First-principles data

| Crystal | System | Theory | Remark | Transition-state ν_imag (lower bound) [cm⁻¹] |
|---|---|---|---|---|
| bare α-Al2O3(0001) | reaction SiH2Cl2 → SiH2Cl* + Cl* (dissociative adsorption), in-plane supercell area of 1.37 nm² | r²SCAN+rVV10 | so low a frequency is only rough | 114 |
| (101)-oriented alpha-cristobalite SiO2 with a silanol number of 4.9 OH/nm2 (all single silanols) | reaction O-AlMe(OiPr)* + H2O → O-AlMe(OH)* + iPrOH (co-reactant's ligand exchange; following O-H* + AlMe2(OiPr) → O-AlMe(OiPr)* + CH4; the grafted Al is bonded to one O and one OH of the surface), in-plane supercell area of 1.63 nm² | r²SCAN+rVV10 | - | 525 |